| Formula | Symmetry | Case | Method | Remark | Specific surface energy [J m⁻²] | observed |
|---|---|---|---|---|---|---|
| HfGeSi2O8(100) | Cmm2 | slab thickness = 9.2 Å | TM | doubtful: it includes the strain energy of another functional's geometry | 1.27 | - |
| CoPd(10-10) | P-3m1 | slab thickness = 9.1 Å | WC | doubtful: it includes the strain energy of another functional's geometry | 2.18 | - |
| IrAsTe | P21/c | (100) surface, 12.4 Å film | DFT (LDA) | doubtful: it includes the strain energy of another functional's geometry | 1.03 | - |
| BaSe3 | Cmcm | (001) surface, 8.8 Å film | PET-OMAD-S (machine-learned potential) | - | 0.22 | - |
| In2AlN3(10-10) | P-3m1 | slab thickness = 5.4 Å | DFT-r2SCAN | - | 2.20 | - |
| rutile (TiO2) | - | (001)-oriented surface, slab thickness = 7.4 Å | DFT-PBEsol | - | 1.78 | TiO2 (rutile, P42/mnm): mean surface energy 2.2 J/m² (surface enthalpy) |
| TaCoCuAl | F-43m | (110) surface, 10.5 Å film | MACE-MPA-0 (machine-learned potential) | - | 1.94 | - |
| TiRu6Si5(010) | Cmmm | slab thickness = 12.4 Å | DFT-r2SCAN | - | 1.65 | - |
| CaLaAgSe3 | P21/m | (001) surface, 17.9 Å film | DFT-PBEsol | - | 0.37 | - |
| TlGeSbBr6 | P312 | (11-20) surface, 14.3 Å film | PET-OMat-S (machine-learned potential) | - | 0.09 | - |
| VRh(101) | P4/mmm | slab thickness = 8.7 Å | DFT-r2SCAN | - | 2.50 | - |
| Rb2CuAuCl6(100) | I4/mmm | slab thickness = 10.5 Å | DFT-r2SCAN | - | 0.16 | - |